| Compound | Case | Theory | Remark | Result |
|---|---|---|---|---|
| amorphous SiO2 with a methylated surface, used as a model of SiOCH, having 2.8 Si-CH3 and 1.4 OH per square nanometer | B2H6 adsorbed, supercell area 1.45 nm², p_gas = 10 Pa | transition-state theory on rev-vdW-DF2//r2SCAN+rVV10 | not checked against measurements; one patch of a glass that a learned potential made; the slab may have a lower form | log10 of the fractional coverage of physisorbed or chemisorbed intact molecules in equilibrium with the gas at 250 °C, not counting reactions -7.3 |
| bare Mo(110) | bis(ethylcyclopentadienyl)ruthenium adsorbed on a full inhibitor layer of acetylacetone (enol) (bound by Hacac → C5H7O2* + ½ H2; 3.3 per nm²), less one molecule per cell,, 1.54 nm² cell, gas at 10 Pa | transition-state theory on r2SCAN+rVV10 | not checked against measurements; with estimated vibrations | log10 of the fractional coverage of physisorbed or chemisorbed intact molecules in equilibrium with the gas at 250 °C, not counting reactions -7.0 |
| wurtzite-structure (B4) CoO(0001) with 5.7 bridging OH per nm², standing in for the native oxide of cobalt | bis(ethylcyclopentadienyl)ruthenium adsorbed, supercell area 1.40 nm², p_gas = 10 Pa | transition-state theory on r2SCAN+rVV10 | not checked against measurements | log10 of the fractional coverage of physisorbed or chemisorbed intact molecules in equilibrium with the gas at 250 °C, not counting reactions -4.2 |
| hydroxylated monoclinic ZrO2(-111), with 4.5 bridging OH per nm² | bis(ethylcyclopentadienyl)ruthenium adsorbed on a full inhibitor layer of butanethiol (bound by BuSH + OH* → C4H9S* + H2O; 3.0 per nm²), less one molecule per cell,, 1.33 nm² cell, gas at 10 Pa | transition-state theory on HSE06-D3(BJ)//r2SCAN+rVV10 | not checked against measurements; with estimated vibrations | log10 of the fractional coverage of physisorbed or chemisorbed intact molecules in equilibrium with the gas at 250 °C, not counting reactions -2.5 |
| amorphous Si3N4 with 4.3 NH2 and 4.3 NH per nm² | (cyclopentadienyl)tris(dimethylamido)hafnium adsorbed on a full inhibitor layer of hexafluoroacetylacetone (enol) (bound by Hhfac + NH2* → C5HO2F6* + NH3; 1.7 per nm²), 1.16 nm² cell, gas at 10 Pa | transition-state theory on optB88-vdW//r2SCAN+rVV10 | not checked against measurements; one patch of a glass that a learned potential made; the slab has a lower form; with estimated vibrations | log10 of the fractional coverage of physisorbed or chemisorbed intact molecules in equilibrium with the gas at 250 °C, not counting reactions -7.2 |
| a-WO3 surface (4.1 OH nm⁻²) representing the native oxide of tungsten | tetrakis(tert-butoxo)hafnium adsorbed, supercell area 1.46 nm², p_gas = 10 Pa | transition-state theory on rev-vdW-DF2//r2SCAN+rVV10 | not checked against measurements; one patch of a glass that a learned potential made | log10 of the fractional coverage of physisorbed or chemisorbed intact molecules in equilibrium with the gas at 250 °C, not counting reactions -6.1 |
| amorphous Al2O3 with 7.2 OH/nm² | W(CO)6 adsorbed on a full inhibitor layer of aniline (bound by aniline + OH* → C6H6N* + H2O; 4.5 per nm²), supercell area 1.11 nm², p_gas = 10 Pa | transition-state theory on r2SCAN+rVV10 | not checked against measurements; one patch of a glass that a learned potential made; the slab has a lower form; with estimated vibrations | log10 of the fractional coverage of physisorbed or chemisorbed intact molecules in equilibrium with the gas at 250 °C, not counting reactions -10.2 |
| amorphous HfO2 with 6.7 OH/nm² | bis(ethylcyclopentadienyl)ruthenium adsorbed, supercell area 1.19 nm², p_gas = 10 Pa | transition-state theory on optB88-vdW//r2SCAN+rVV10 | not checked against measurements; crowded by its periodic images; one patch of a glass that a learned potential made | log10 of the fractional coverage of physisorbed or chemisorbed intact molecules in equilibrium with the gas at 250 °C, not counting reactions -0.2 |
| clean Ru(0001) | bis(acetylacetonato)dicarbonylruthenium adsorbed on a full inhibitor layer of aniline (bound by aniline → C6H6N* + ½ H2; 1.9 per nm²), less one molecule per cell,, supercell area 1.57 nm², p_gas = 10 Pa | transition-state theory on rev-vdW-DF2//r2SCAN+rVV10 | not checked against measurements; with estimated vibrations | log10 of the fractional coverage of physisorbed or chemisorbed intact molecules in equilibrium with the gas at 250 °C, not counting reactions 0.0 |
| Si0.5Ge0.5(100)-(2×1), with one H on each dimer atom | BCl3 adsorbed, 1.22 nm² cell, gas at 10 Pa | transition-state theory on optB88-vdW//r2SCAN+rVV10 | not checked against measurements; one random arrangement of the alloy | log10 of the fractional coverage of physisorbed or chemisorbed intact molecules in equilibrium with the gas at 250 °C, not counting reactions -8.4 |
| clean Cu(111) | tetrakis(tert-butoxo)hafnium adsorbed on a full inhibitor layer of ethanol (bound by EtOH → C2H5O* + ½ H2; 4.7 per nm²), supercell area 1.48 nm², p_gas = 10 Pa | transition-state theory on r2SCAN+rVV10 | not checked against measurements; the inhibitors move aside, over an unknown barrier; with estimated vibrations | log10 of the fractional coverage of physisorbed or chemisorbed intact molecules in equilibrium with the gas at 250 °C, not counting reactions -9.0 |
| OH/4H-SiC(0001) (one OH on every first-layer Si) | HfCl4 adsorbed, supercell area 0.98 nm², p_gas = 10 Pa | transition-state theory on rev-vdW-DF2//r2SCAN+rVV10 | not checked against measurements; on the hexagonally stacked one of this polytype's two terraces | log10 of the fractional coverage of physisorbed or chemisorbed intact molecules in equilibrium with the gas at 250 °C, not counting reactions -6.4 |
| clean W(110) | bis(tert-butylimido)bis(dimethylamido)molybdenum adsorbed on a full inhibitor layer of acetic acid (bound by AcOH → C2H3O2* + ½ H2; 7.4 per nm²), less one molecule per cell,, supercell area 1.48 nm², p_gas = 10 Pa | transition-state theory on rev-vdW-DF2//r2SCAN+rVV10 | not checked against measurements; with estimated vibrations | log10 of the fractional coverage of physisorbed or chemisorbed intact molecules in equilibrium with the gas at 250 °C, not counting reactions -11.8 |
| amorphous Ta2O5 with 4.7 OH/nm² | (cyclopentadienyl)tris(dimethylamido)hafnium adsorbed, supercell area 1.27 nm², p_gas = 10 Pa | transition-state theory on optB88-vdW//r2SCAN+rVV10 | not checked against measurements; one patch of a glass that a learned potential made; the slab has a lower form | log10 of the fractional coverage of physisorbed or chemisorbed intact molecules in equilibrium with the gas at 250 °C, not counting reactions -0.2 |
| bare C54-TiSi2(001) | MoO2Cl2 adsorbed on a full inhibitor layer of 3-hexyne (bound by hexyne → C6H9* + H*; 2.6 per nm²), less one molecule per cell,, 1.57 nm² cell, gas at 10 Pa | transition-state theory on optB88-vdW//r2SCAN+rVV10 | not checked against measurements; its electronic state is in doubt; the slab has a lower form; with estimated vibrations | log10 of the fractional coverage of physisorbed or chemisorbed intact molecules in equilibrium with the gas at 400 °C, not counting reactions 0.0 |
| bare Co(0001) | MoOCl4 adsorbed, 0.84 nm² cell, gas at 10 Pa | transition-state theory on r2SCAN+rVV10 | the adsorbed molecule has a nearly broken bond | log10 of the fractional coverage of physisorbed or chemisorbed intact molecules in equilibrium with the gas at 250 °C, not counting reactions 0.0 |
| amorphous TiO2 with 4.1 OH per nm² | dichlorobis(cyclopentadienyl)hafnium adsorbed, 1.46 nm² cell, gas at 10 Pa | transition-state theory on ωB97M-V//r2SCAN+rVV10 | not checked against measurements; one patch of a glass that a learned potential made | log10 of the fractional coverage of physisorbed or chemisorbed intact molecules in equilibrium with the gas at 250 °C, not counting reactions -1.5 |
| Si(100)-(2×1):H with one H per dimer atom | BCl3 adsorbed, supercell area 1.18 nm², p_gas = 10 Pa | transition-state theory on optB88-vdW//r2SCAN+rVV10 | not checked against measurements | log10 of the fractional coverage of physisorbed or chemisorbed intact molecules in equilibrium with the gas at 250 °C, not counting reactions -8.6 |
| bare TiN(100) | MoCl5 adsorbed on a full inhibitor layer of butyltrihydroxysilane (bound by Si(nBu)(OH)3 → SiC4H11O3* + ½ H2; 5.6 per nm²), less one molecule per cell,, 1.78 nm² cell, gas at 10 Pa | transition-state theory on rev-vdW-DF2//r2SCAN+rVV10 | not checked against measurements; the adsorbed precursor is ionized, so this holds only at about one per cell; with estimated vibrations | log10 of the fractional coverage of physisorbed or chemisorbed intact molecules in equilibrium with the gas at 400 °C, not counting reactions -4.8 |
| Cu2O(100) with bridging OH at an areal density of 5.6/nm², standing in for copper's native oxide | HfCl4 adsorbed, supercell area 1.43 nm², p_gas = 10 Pa | transition-state theory on optB88-vdW//r2SCAN+rVV10 | not checked against measurements | log10 of the fractional coverage of physisorbed or chemisorbed intact molecules in equilibrium with the gas at 250 °C, not counting reactions -0.1 |